According to SevenNet-0 (machine-learned potential), SnPtTe4 in P2/m, No. 10 (remark: doubtful: it includes the strain energy of another functional's geometry) has an E_form of -0.27 eV atom⁻¹.
According to SCAN, ScTaO4 in P-4m2, No. 115 has a calculated minimum vertical band gap of 3.372 eV.
According to DFT-PBEsol, LuZr in Cm, No. 8 (-0.8% axial strain in the [010] direction) has a cell volume per atom of 24.5 A^3/atom.
According to PET-OMAD-S (machine-learned potential), ZrHf2N4 in R3m, No. 160 has a polycrystalline shear modulus in the Voigt-Reuss-Hill approximation of 122.0 GPa, a Hill Young's modulus E_H of 307.3 GPa, an elastic tensor component C11 of 396.5 GPa, an elastic tensor component C12 of 133.8 GPa, an elastic tensor component C13 of 109.2 GPa and an elastic tensor component C33 of 415.5 GPa.
According to PBEsol+D3(BJ), trigonal Te in P3_221, No. 154 has a lowest q = 0 optical phonon frequency ν_opt (minus sign if imaginary) of 80.12 cm⁻¹.
At the HSE06@PBE level, cubic SrF2 in Fm-3m, No. 225 (biaxial ε_∥ = -1.2%, (110) plane) shows a calculated band gap E_g of 9.15 eV.
At the DFT-PBEsol level, CoNiAl2 in R3m, No. 160 shows a c-axis Drude plasma frequency of 4.775 eV, an orientationally averaged ρλ figure of merit of 8.999 10⁻¹⁶ Ω m², an in-plane ρ_0 × λ (⊥ c) of 8.123 10⁻¹⁶ Ω m² and a ρλ along the c-axis of 11.47 10⁻¹⁶ Ω m².
According to revPBE, a 2D form of BiSb5Te9 (in-plane uniaxial ε = -1%, ⊥ shortest lattice translation) has an ionization energy of 4.96 eV.